Formula  Symmetry  Functional  Remark  Enthalpy of mixing ΔH_mix from the Fmm2 end members BN and BP [meV/atom]
B4P3N  Imm2  RPA@r²SCAN  doubtful: the cell and its end members may not have kept one structure  186.4
B2PN  Amm2  vdW-DF3-opt2  doubtful: the cell and its end members may not have kept one structure  393.2